Simulation summary

| compound | space group | system | method | remark | surface energy σ [J/m^2] |
|---|---|---|---|---|---|
| NiZnSi | F-43m | (210) surface, no spin | DFT (r2SCAN) | - | 1.29 |
| As2Se2S | C2/m | (100) surface | r2SCAN+rVV10 | - | 0.19 |
| (100)-oriented monoclinic InTlF$_{4}$ surface | No. 11 | - | r2SCAN+rVV10 | - | 0.28 |
| ZrCu2Si2 | I4/mmm | (110) surface | DFT (r2SCAN) | - | 1.58 |
| (011)-oriented orthorhombic CrAlSr$_{2}$O$_{5}$ surface | No. 46 | - | DFT (r2SCAN) | may be polar | 1.54 |
| (010)-oriented orthorhombic Ti$_{2}$HfN$_{3}$ surface | No. 63 | - | DFT (r2SCAN) | - | 1.31 |
| (10$\bar{1}$)-oriented monoclinic Ag$_{2}$SiS$_{3}$ surface | No. 14 | - | DFT (r2SCAN) | perhaps lowered by a distortion | 0.30 |
| (111)-oriented orthorhombic CoPa surface | No. 63 | treated as non-magnetic | r2SCAN+rVV10 | perhaps lowered by a distortion | 1.67 |
| (1$\bar{1}$0)-oriented triclinic W$_{2}$ZnLa$_{5}$SrO$_{13}$Cl$_{5}$ surface | No. 2 | - | r2SCAN+rVV10 | - | 0.73 |
| (001)-oriented tetragonal Au$_{2}$CuTi$_{3}$ surface | No. 129 | - | DFT (r2SCAN) | - | 1.44 |
| (10$\bar{1}$4)-oriented rhombohedral Cu$_{3}$PtMg$_{2}$ surface | No. 166 | - | DFT (r2SCAN) | - | 1.58 |
| TlFeO3 | Pnma | (121)-oriented surface | r2SCAN+U | - | 1.02 |
| (001)-oriented orthorhombic RuNiTc$_{2}$ surface | No. 63 | treated as non-magnetic | DFT (r2SCAN) | - | 2.70 |
| (21$\bar{3}$1)-oriented rhombohedral LiPO$_{3}$NH$_{3}$ surface | No. 146 | - | DFT (r2SCAN) | - | 0.49 |
| (210)-oriented orthorhombic Ni$_{2}$CoB surface | No. 62 | - | DFT (r2SCAN) | - | 2.63 |
| (0001)-oriented trigonal SnGe$_{8}$ surface | No. 147 | - | r2SCAN+rVV10 | - | 1.23 |